Simulation summary

formula	system	method	remark	ΔE_rxn (species adsorbed separately) [eV]
reaction Al(C2H5)2(acac)* → Al(C2H5)(acac)* + C2H5* on Al/Ir-terminated IrAl(110)	acac: acetylacetonate	RPBE//rev-vdW-DF2	this method puts whole depositions too far uphill; a bond is so stretched that an adsorbate may be little more than its pieces	-1.07